the learned potential PET-MAD, at its own relaxed structure and not DFT's gives rhombohedral Cu1 K4 O3 [R-3m] a volume in a learned potential, at its own relaxed structure of 23.26 Å³ per atom, a formation energy in a learned potential, at its own relaxed structures of -1.107 eV per atom and an energy above rivals in a learned potential, at its own relaxed structures of 110 meV per atom.

the learned potential PET-OMATPES, at its own relaxed structure and not DFT's predicts that UMoN2Br2 [Cmcm] has a volume in a learned potential, at its own relaxed structure of 22.35 Å³ per atom, a formation energy in a learned potential, at its own relaxed structures of -1.127 eV per atom and an energy above rivals in a learned potential, at its own relaxed structures of 171 meV per atom.

the learned potential PET-MAD, at its own relaxed structure and not DFT's gives ScZrTeBr4 [P-1] a volume in a learned potential, at its own relaxed structure of 32.43 Å³ per atom, a formation energy in a learned potential, at its own relaxed structures of -1.637 eV per atom and an energy above rivals in a learned potential, at its own relaxed structures of 55 meV per atom.

the learned potential PET-MAD, at its own relaxed structure and not DFT's predicts that triclinic Hf1 I10 Tl6 [P-1] has a volume in a learned potential, at its own relaxed structure of 47.77 Å³ per atom, a formation energy in a learned potential, at its own relaxed structures of -0.834 eV per atom and an energy above rivals in a learned potential, at its own relaxed structures of 37 meV per atom.

the learned potential PET-MAD, at its own relaxed structure and not DFT's gives orthorhombic Ga1 H4 Rb2 Tl1 [Pmc2₁] a volume in a learned potential, at its own relaxed structure of 21.68 Å³ per atom, a formation energy in a learned potential, at its own relaxed structures of -0.177 eV per atom and an energy above rivals in a learned potential, at its own relaxed structures of 82 meV per atom.

the learned potential PET-OMATPES, at its own relaxed structure and not DFT's gives CeNiPt6 [Fm-3m] a volume in a learned potential, at its own relaxed structure of 16.20 Å³ per atom, a formation energy in a learned potential, at its own relaxed structures of -0.480 eV per atom and an energy above rivals in a learned potential, at its own relaxed structures of 144 meV per atom.

the learned potential PET-MAD, at its own relaxed structure and not DFT's predicts that rhombohedral K1 Tl1 [R-3m] has a volume in a learned potential, at its own relaxed structure of 38.76 Å³ per atom, a formation energy in a learned potential, at its own relaxed structures of -0.104 eV per atom and an energy above rivals in a learned potential, at its own relaxed structures of 102 meV per atom. Measurements on K1 Tl1 (Cmce) find a formation enthalpy of -13.5 kcal/mol, or -0.293 eV/atom (298 K).

the learned potential PET-MAD, at its own relaxed structure and not DFT's predicts that orthorhombic As2 Pd2 Rh5 [Cmcm] has a volume in a learned potential, at its own relaxed structure of 15.12 Å³ per atom, a formation energy in a learned potential, at its own relaxed structures of -0.260 eV per atom and an energy above rivals in a learned potential, at its own relaxed structures of 83 meV per atom.

the learned potential PET-MAD, at its own relaxed structure and not DFT's predicts that KCdI3 [Pnma] has a volume in a learned potential, at its own relaxed structure of 38.25 Å³ per atom, a formation energy in a learned potential, at its own relaxed structures of -1.100 eV per atom and an energy above rivals in a learned potential, at its own relaxed structures of 30 meV per atom.

the learned potential PET-MAD, at its own relaxed structure and not DFT's gives tetragonal Al1 Li1 O4 Th1 [I-4] a volume in a learned potential, at its own relaxed structure of 11.84 Å³ per atom, a formation energy in a learned potential, at its own relaxed structures of -3.252 eV per atom and an energy above rivals in a learned potential, at its own relaxed structures of 231 meV per atom.

the learned potential PET-OMATPES, at its own relaxed structure and not DFT's predicts that tetragonal Ni3 P1 Ti1 [P4/nmm] has a volume in a learned potential, at its own relaxed structure of 11.69 Å³ per atom, a formation energy in a learned potential, at its own relaxed structures of -0.624 eV per atom and an energy above rivals in a learned potential, at its own relaxed structures of 72 meV per atom.

the learned potential PET-MAD, at its own relaxed structure and not DFT's gives monoclinic As1 Ta4 Te5 [C2/m] a volume in a learned potential, at its own relaxed structure of 26.74 Å³ per atom, a formation energy in a learned potential, at its own relaxed structures of -0.425 eV per atom and an energy above rivals in a learned potential, at its own relaxed structures of 44 meV per atom.

the learned potential PET-OMATPES, at its own relaxed structure and not DFT's gives monoclinic Gd4 O9 Sc2 [C2/m] a volume in a learned potential, at its own relaxed structure of 13.39 Å³ per atom, a formation energy in a learned potential, at its own relaxed structures of -3.747 eV per atom and an energy above rivals in a learned potential, at its own relaxed structures of 30 meV per atom.

the learned potential PET-OMATPES, at its own relaxed structure and not DFT's predicts that tetragonal Fe1 Li2 Mn1 O4 [P-42₁m] has a volume in a learned potential, at its own relaxed structure of 9.03 Å³ per atom, a formation energy in a learned potential, at its own relaxed structures of -1.964 eV per atom and an energy above rivals in a learned potential, at its own relaxed structures of 86 meV per atom.

the learned potential PET-MAD, at its own relaxed structure and not DFT's gives Li2Cu5S5 [P3m1] a volume in a learned potential, at its own relaxed structure of 15.76 Å³ per atom, a formation energy in a learned potential, at its own relaxed structures of -0.542 eV per atom and an energy above rivals in a learned potential, at its own relaxed structures of 42 meV per atom.

the learned potential PET-OMATPES, at its own relaxed structure and not DFT's gives UO3H3Cl [R3m] a volume in a learned potential, at its own relaxed structure of 11.62 Å³ per atom, a formation energy in a learned potential, at its own relaxed structures of -1.898 eV per atom and an energy above rivals in a learned potential, at its own relaxed structures of 69 meV per atom.